ScHf5N6 (space group C2/m) by r²SCAN => ρλ along the worst axis 10.0 ×10⁻¹⁶ Ω m²
SrInTaO5 (space group C2/c) by r²SCAN => n-type DOS effective mass 0.48 m0, effective DOS N_c (T = 300 K) 8.3e+18 per cm³, energy offset of the second conduction band from the first 0.90 eV, hole effective mass m_p* 2.9 m0, valence band DOS mass 5.1 m0, effective DOS N_v (T = 300 K) 2.9e+20 per cm³
Ti2NbSb2 (space group Cmc21) by r²SCAN => number of 3d electrons per titanium atom in filled states 3.0, occupied Ti 3d band centre relative to E_F -1.79 eV, number of 4d electrons per niobium atom in filled states 4.5, occupied Nb 4d band centre relative to E_F -1.90 eV, number of 5s electrons per antimony atom in filled states 1.5, occupied Sb 5s band centre relative to E_F -10.25 eV
MgW2Rh9 (space group P4/mmm) by r²SCAN => Im ε_inter at ħω = 3 eV 26, Im ε_inter at ħω = 5 eV 7.4
Ba2SnTe3 (space group P-3m1) by r²SCAN+rVV10 => ΔE_f -1.45 eV/atom
pyrochlore Bi2Ti2O7 by r²SCAN shifted to the HSE06 gap => direct optical absorption onset E_onset at 10 μm⁻¹ 4.03 eV, direct absorption coefficient at 589 nm 0.00 per μm, η_max of an ideal 0.5 μm thick solar cell (direct transitions only) 0.1 %
monoclinic Eu2O3 by HSE => calculated VBM–CBM gap 3.08 eV; vs expt.: Eu2O3 (B-form, C2/m): optical gap = 4.9 eV (film, 298 K, UV absorption edge)
SrCaB12 (space group Fm-3m) by r²SCAN => Im ε_inter at ħω = 3 eV 6.6, Im ε_inter at ħω = 5 eV 7.8
ScMn2Ni9 (space group P4/mmm) by r²SCAN => local magnetic moment on Sc -0.15 Bohr magnetons, local magnetic moment on Mn 3.56 Bohr magnetons
C12H36I4O6S6Zn (space group R-3) by r²SCAN + SOC => VB spin splitting 0.00 meV, valence-band spin-splitting strength α_v 0.00 eV Å, conduction band spin-splitting energy 0.00 meV, spin-splitting coefficient α_CB 0.00 eV Å
BaCu2GeS4 (space group P3121) by r²SCAN => number of 4p electrons per germanium atom in filled states 2.2, number of 3p electrons per sulfur atom in filled states 4.9, mean energy of the filled sulfur 3p states measured from the valence band edge -3.57 eV
CuNbO3 (space group Pnma) by r²SCAN => electric field gradient (EFG) V_zz at copper nuclei 6.32 ×10²¹ V/m², copper electric field gradient (EFG) asymmetry parameter 0.84, absolute value of the nuclear quadrupole coupling constant of copper 33.6 MHz, highest ν_NQR(Cu) 18.7 MHz, electric field gradient (EFG) V_zz at niobium nuclei -3.17 ×10²¹ V/m², niobium electric field gradient (EFG) asymmetry parameter 0.62